DFT results

An O atom (bonded to 3 Ga at 1.85 to 1.97 Å) in amorphous Ga₂O₃ (defect-free, quenched sample 6) was studied in HSE06 on r2SCAN geometries (remark: such values missed their lab check; a learned potential made the glass; the sign means little, as η is near 1), where its ¹⁷O quadrupolar coupling constant C_Q equals 3.95 MHz.
An O atom (bonded to 2 In and 1 Ga; 3.83 Å from the defect) at interstitial H (charge +1; as a hydroxyl; nearest metals In at 2.4 Å, In at 2.6 Å, In at 2.7 Å, Ga at 2.8 Å and Ga at 2.8 Å) in a-InGaZnO (In:Ga:Zn = 4:1:1) was studied in HSE06 on r2SCAN geometries (remark: such values missed their lab check; a learned potential made the glass; includes a lasting rearrangement of the glass), where its ¹⁷O quadrupolar coupling constant C_Q equals 5.66 MHz.
Within r2SCAN, an O atom (bonded to 3 In at 2.00 to 2.12 Å) in amorphous ternary oxide containing indium and zinc in a mole ratio of 5 to 1 (defect-free, quenched sample 4) (remark: such values missed their lab check; a learned potential made the glass) is found to have a ¹⁷O quadrupolar coupling constant C_Q of 4.25 MHz and an electric field gradient asymmetry parameter of 0.67.
An O atom (bonded to 2 Ga and 1 Zn; 3.44 Å from the defect) at interstitial H (charge -1; as a hydroxyl; nearest metals Zn at 2.2 Å, Zn at 2.5 Å, Ga at 2.7 Å, Ga at 2.8 Å and Ga at 3.0 Å) in amorphous Ga-Zn oxide (Ga:Zn = 1:1) was studied in HSE06 on r2SCAN geometries (remark: such values missed their lab check; a learned potential made the glass; metals trap two of the electrons; the sign means little, as η is near 1), where its ¹⁷O quadrupolar coupling constant C_Q equals -4.40 MHz.
Within r2SCAN, an O atom (bonded to 2 In and 1 Ga; to 1 In and 2 Ga without the defect; 2.55 Å from the defect) at interstitial H (charge +1; as a hydroxyl; nearest metals Ga at 2.5 Å, In at 2.5 Å, Ga at 2.7 Å, In at 2.7 Å and Ga at 3.0 Å) in amorphous ternary oxide containing indium and gallium in a mole ratio of 3 to 1 (remark: such values missed their lab check; a learned potential made the glass; includes a lasting rearrangement of the glass) is found to have a ¹⁷O quadrupolar coupling constant C_Q of 5.31 MHz and an electric field gradient asymmetry parameter of 0.56.
An O atom (bonded to 1 In, 1 Ga and 2 Zn at 1.97 to 2.28 Å) in a-InGaZnO (In:Ga:Zn = 2:3:1) (defect-free, quenched sample 6) was studied in r2SCAN (remark: such values missed their lab check; a learned potential made the glass), where its ¹⁷O quadrupolar coupling constant C_Q equals -2.93 MHz and its electric field gradient asymmetry parameter equals 0.72.
Within LAK on r2SCAN geometries, an O atom (bonded to 2 In and 1 Ga; 3.22 Å from the defect) at an O vacancy holding one H (charge +1; as H on metal; the missing O was bonded to 1 In and 2 Zn; nearest metals Zn at 1.9 Å, Zn at 2.0 Å, In at 2.1 Å, In at 3.3 Å and Ga at 3.4 Å) in a-InGaZnO (In:Ga:Zn = 3:1:2) (remark: such values missed their lab check; a learned potential made the glass) is found to have a ¹⁷O quadrupolar coupling constant C_Q of 4.43 MHz.
An O atom (bonded to 2 In and 2 Zn; to 1 In and 3 Zn without the defect; 2.56 Å from the defect) at an O vacancy holding two H (charge 0; as two H on metals; the missing O was bonded to 1 In and 2 Zn; nearest metals Zn at 1.9 Å, In at 2.1 Å, Zn at 2.1 Å, Zn at 2.8 Å and Zn at 3.0 Å) in a-InGaZnO (In:Ga:Zn = 5:1:6) was studied in HSE06 on r2SCAN geometries (remark: such values missed their lab check; a learned potential made the glass; includes a lasting rearrangement of the glass; the sign means little, as η is near 1), where its ¹⁷O quadrupolar coupling constant C_Q equals -1.49 MHz.
Within HSE06 on r2SCAN geometries, an O atom (bonded to 3 In; 3.96 Å from the defect) at an O vacancy holding two H (charge 0; as two H on metals; the missing O was bonded to 4 In; nearest metals In at 2.1 Å, In at 2.2 Å, In at 2.4 Å, In at 2.9 Å and In at 3.9 Å) in amorphous In₂O₃ (remark: such values missed their lab check; a learned potential made the glass) is found to have a ¹⁷O quadrupolar coupling constant C_Q of 4.99 MHz.
An O atom (bonded to 2 Ga and 2 Zn; 3.82 Å from the defect) at interstitial H (charge +1; as a hydroxyl; nearest metals Ga at 2.3 Å, Zn at 2.3 Å, Ga at 2.7 Å, Ga at 3.0 Å and Ga at 3.6 Å) in amorphous ternary oxide containing gallium and zinc in a mole ratio of 5 to 1 was studied in r2SCAN (remark: such values missed their lab check; a learned potential made the glass), where its ¹⁷O quadrupolar coupling constant C_Q equals 3.34 MHz and its electric field gradient asymmetry parameter equals 0.73.
An O atom (neighbours Ga at 1.84 Å (which has 4 O), Ga at 1.89 Å (5 O), Ga at 1.95 Å (4 O); 3.61 Å from the defect) at an O vacancy with one H 3.6 Å away (charge -1; as H on metal; the missing O was bonded to 1 In and 2 Ga; the metals nearest to the vacant site are In at 1.5 Å, Ga at 1.7 Å, In at 2.5 Å, Ga at 3.0 Å and Ga at 3.3 Å) in amorphous ternary oxide containing indium and gallium in a mole ratio of 1 to 2 was studied in r2SCAN (remark: such values missed their lab check; a learned potential made the glass; metals trap two of the electrons, and in HSE06 such forms are almost never as stable as charge +1), where its ¹⁷O quadrupolar coupling constant C_Q equals 4.72 MHz and its electric field gradient asymmetry parameter equals 0.83.
Within LAK on r2SCAN geometries, an O atom (bonded to 1 In, 1 Ga and 2 Zn; 3.83 Å from the defect) at interstitial H (charge -1; as a hydroxyl; nearest metals Ga at 2.4 Å, Ga at 2.4 Å, Zn at 2.6 Å, Ga at 3.2 Å and Ga at 3.3 Å) in a-InGaZnO₄ (cooling rate 3 K/ps) (remark: such values missed their lab check; a learned potential made the glass; it may ionize in a larger cell; metals trap two of the electrons, and in HSE06 such forms are almost never as stable as charge +1; the sign means little, as η is near 1) is found to have a ¹⁷O quadrupolar coupling constant C_Q of -1.46 MHz.